Calculations on Cu$_5$FeSc$_4$Al$_2$O$_{13}$ (P-6m2) with r2SCAN+U yield a density ρ of 4.60 g/cm^3 and an E$_{hull}$ (compound itself excluded from the hull) of 92 meV/atom.

Calculations on VWCu$_2$ (P2$_1$/m) with r2SCAN meta-GGA yield a density ρ of 11.45 g/cm^3, an E$_{hull}$ (compound itself excluded from the hull) of 28 meV/atom and a N(E$_F$) of 0.51 per eV per atom.

Calculations on Cu$_5$GaO$_3$S (P-1) with r2SCAN+rVV10 yield a density ρ of 6.15 g/cm^3, an E$_{hull}$ (compound itself excluded from the hull) of 73 meV/atom and a cohesive energy of the solid of 4.32 eV atom⁻¹.

Calculations on Au$_3$SbSe$_4$ (C2/m) (spin-unpolarized) with r2SCAN+rVV10 yield a density ρ of 8.67 g/cm^3 and a cohesive energy of the solid of 3.23 eV atom⁻¹.

Calculations on Ti$_3$SiN$_2$ (P6$_3$/mmc) with r2SCAN meta-GGA yield a density ρ of 4.89 g/cm^3, an E$_{hull}$ (compound itself excluded from the hull) of 42 meV/atom, a cohesive energy of the solid of 6.23 eV atom⁻¹ and a N(E$_F$) of 0.39 per eV per atom.

Calculations on Ta$_2$NbC$_3$ (Immm) with r2SCAN meta-GGA yield a density ρ of 12.17 g/cm^3, an E$_{hull}$ (compound itself excluded from the hull) of 13 meV/atom, a cohesive energy of the solid of 8.21 eV atom⁻¹ and a N(E$_F$) of 0.31 per eV per atom.

Calculations on AlTiS$_3$ (C2/m) with r2SCAN+U+rVV10 yield a density ρ of 3.06 g/cm^3 and an E$_{hull}$ (compound itself excluded from the hull) of 14 meV/atom.

Calculations on BAsF$_6$ (P6$_3$/mmc) with r2SCAN+rVV10 yield a density ρ of 2.75 g/cm^3, an E$_{hull}$ (compound itself excluded from the hull) of 257 meV/atom and a cohesive energy of the solid of 4.23 eV atom⁻¹.

With r2SCAN meta-GGA, we obtain for SrZnSn5 (Cmc21) a density ρ of 5.79 g/cm^3, an E$_{hull}$ (compound itself excluded from the hull) of 49 meV/atom, a cohesive energy of the solid of 3.02 eV atom⁻¹ and a N(E$_F$) of 0.06 per eV per atom.

Calculations on α-WSi$_2$ with r2SCAN meta-GGA yield a density ρ of 9.90 g/cm^3, an E$_{hull}$ (compound itself excluded from the hull) of -101 meV/atom, a cohesive energy of the solid of 6.08 eV atom⁻¹ and a N(E$_F$) of 0.06 per eV per atom. Experiment gives it a density of 9.87 g/cm³ (tetragonal, theoretical density).

Calculations on K$_2$VO(SeO$_4$)$_2$ (Cc) with r2SCAN+U+rVV10 yield a density ρ of 3.74 g/cm^3 and an E$_{hull}$ (compound itself excluded from the hull) of 1 meV/atom.

With r2SCAN meta-GGA, we obtain for D03-ordered Fe$_3$Co a density ρ of 8.22 g/cm^3, an E$_{hull}$ (compound itself excluded from the hull) of 17 meV/atom, a cohesive energy of the solid of 4.79 eV atom⁻¹ and a N(E$_F$) of 0.32 per eV per atom.